crystal; symmetry; case; theory; remark; result
VMo2; P-3m1; -; WC; -; "density of states within about 0.2 eV of the Fermi level 0.574 states/eV per atom; mean Fermi velocity 6.208 10⁵ m/s"
Ti2GaC MAX phase; -; +2.4% uniaxial strain along [0001]; r²SCAN; -; "density of states within about 0.2 eV of the Fermi level 0.322 states/eV per atom; energy relative to the unstrained cell 6.110 meV/atom; uniaxial stress, positive in tension 6.080 GPa"
YPt2Sn; P6_3/mmc; +1.5% uniaxial strain along [1-100]; MS-PBEl; -; density of states within about 0.2 eV of the Fermi level 0.439 states/eV per atom
CaIr2In2; I4/mmm; -; vdW-DF-C09; -; density of states within about 0.2 eV of the Fermi level 0.453 states/eV per atom
Pt3Cu4; R3m; +2% biaxial strain in the (0001) plane; GGA-PBEsol; -; "density of states within about 0.2 eV of the Fermi level 0.549 states/eV per atom; energy relative to the unstrained cell 12.21 meV/atom; mean in-plane stress, positive in tension 7.015 GPa"
Cr2Mn4Al3; P-3m1; -; GGA-PBEsol; -; density of states within about 0.2 eV of the Fermi level 0.610 states/eV per atom
Ti6GaN; R-3; -; SCAN+rVV10; -; density of states within about 0.2 eV of the Fermi level 0.852 states/eV per atom
VSnS2Se2; C2/m; -; LDA; -; "density of states within about 0.2 eV of the Fermi level 0.547 states/eV per atom; spin polarisation near the Fermi level 56.71 %; largest spin moment on one atom 0.912 μB"
Ni5Cu; P-6m2; -; HISS; -; "density of states within about 0.2 eV of the Fermi level 0.205 states/eV per atom; spin polarisation near the Fermi level 0.36 %; largest spin moment on one atom 1.060 μB"
YRh2P2; P4/nmm; +1% uniaxial strain along [001]; r²SCAN; -; "density of states within about 0.2 eV of the Fermi level 0.462 states/eV per atom; energy relative to the unstrained cell 0.788 meV/atom; uniaxial stress, positive in tension 1.630 GPa"
Cu2HgSnSTe3; Cm; +3% uniaxial strain along [010], other dimensions held; LDA; -; density of states within about 0.2 eV of the Fermi level 0.067 states/eV per atom
VMnAl2; P4/mmm; -1.5% biaxial strain in the (001) plane; PBEsol+SOC; -; "density of states within about 0.2 eV of the Fermi level 0.707 states/eV per atom; largest spin moment on one atom 2.372 μB; largest orbital moment on one atom, in size 0.021 μB"
CrB-type NbB; Cmcm; +1.5% biaxial strain in the (001) plane; AM05; -; "density of states within about 0.2 eV of the Fermi level 0.260 states/eV per atom; mean Fermi velocity 5.665 10⁵ m/s"
TiW2Al6; C222; at 6 GPa; WC; -; density of states within about 0.2 eV of the Fermi level 0.781 states/eV per atom
TiV5; Cmmm; -; HSE12s; doubtful: it relaxed to a cell whose proportions differ from the given one's by over 8%; density of states within about 0.2 eV of the Fermi level 1.224 states/eV per atom
Co2Pd3Fe; Pmm2; -; r²SCAN; -; "density of states within about 0.2 eV of the Fermi level 0.806 states/eV per atom; spin polarisation near the Fermi level -68.62 %; largest spin moment on one atom 3.255 μB"
Ta2Ir5Fe; Amm2; -; MS1; -; "density of states within about 0.2 eV of the Fermi level 0.425 states/eV per atom; spin polarisation near the Fermi level 2.28 %; largest spin moment on one atom 1.345 μB"
Ti4PbC2Se; P-6m2; -; LDA; -; density of states within about 0.2 eV of the Fermi level 0.476 states/eV per atom
CuAlOTe; P4/nmm; -; BEEF-vdW; -; density of states within about 0.2 eV of the Fermi level 0.453 states/eV per atom
Pd3Al; Pm-3m; -; HSE; -; "density of states within about 0.2 eV of the Fermi level 0.444 states/eV per atom; mean Fermi velocity 5.786 10⁵ m/s"
Fe5PtPdNi; Amm2; +1% biaxial strain in the (001) plane; GGA-PBEsol; -; "density of states within about 0.2 eV of the Fermi level 0.888 states/eV per atom; spin polarisation near the Fermi level -49.26 %; largest spin moment on one atom 2.684 μB; energy relative to the unstrained cell 1.220 meV/atom; mean in-plane stress, positive in tension 1.631 GPa"
LaZnGa; P6_3/mmc; -; HSE; -; density of states within about 0.2 eV of the Fermi level 0.340 states/eV per atom
BaPd2Cd; Pmmn; on the lattice of BaPd2Ga; r2SCAN+SOC; -; density of states within about 0.2 eV of the Fermi level 0.371 states/eV per atom
Y4Hf3; I4/mmm; +1% biaxial strain in the (001) plane; r²SCAN; doubtful: the average over energy may be far from the value at the Fermi level itself, and can even change the other way; density of states within about 0.2 eV of the Fermi level 1.536 states/eV per atom
V2RhNi; P4/mmm; -; GGA-PBEsol; -; "density of states within about 0.2 eV of the Fermi level 1.141 states/eV per atom; mean Fermi velocity 3.249 10⁵ m/s; shear modulus (Hill average) 86.65 GPa; Young's modulus (Hill average) 231.8 GPa; elastic constant C11 407.3 GPa; elastic constant C12 104.6 GPa"
Ru4FeGa5; P4/mmm; -; MGGAC; -; "density of states within about 0.2 eV of the Fermi level 0.618 states/eV per atom; largest spin moment on one atom 2.435 μB"
FeSi2; Fm-3m; +0.5% biaxial strain in the (111) plane; HSE; -; "density of states within about 0.2 eV of the Fermi level 0.601 states/eV per atom; mean Fermi velocity 6.717 10⁵ m/s"
Zr2OsSi2; C2/m; -; GGA-PBEsol; -; "density of states within about 0.2 eV of the Fermi level 0.445 states/eV per atom; shear modulus (Hill average) 100.4 GPa; Young's modulus (Hill average) 253.8 GPa; Poisson's ratio (Hill average) 0.264; longitudinal speed of sound in a polycrystal 6.069 km/s; transverse speed of sound in a polycrystal 3.435 km/s"
Ba2PdO2F2; I4/mmm; -; AM05+U; -; density of states within about 0.2 eV of the Fermi level 0.548 states/eV per atom
TiTa2Si2; P4/mbm; -; r2SCAN-L; -; density of states within about 0.2 eV of the Fermi level 0.273 states/eV per atom
ScBi2Te4; R-3m; -; HSE; -; density of states within about 0.2 eV of the Fermi level 0.520 states/eV per atom
Pd7Al; I4/mmm; +1.6% biaxial strain in the (001) plane; LAK; -; density of states within about 0.2 eV of the Fermi level 1.030 states/eV per atom